Computed values

Task: estimate the AM05 result for Mg5S3Se2 (space group Cm).
Answer: electron effective mass m* 0.22 m0